DFT results

When InAl2As3 (P3m1, No. 156) is calculated with DFT-PBE (remark: doubtful), the density of electronic states g(E) within roughly 0.2 eV on either side of the Fermi level is 0.407 states/eV per atom.
We ran SevenNet-l3i5+D3(BJ) (machine-learned potential) on Cu2InGaO4 (P-6m2, No. 187) (+1.5% uniaxial strain along [0001]) (remark: without LO-TO splitting) and found that its ω_max(Γ) is 687 cm-1.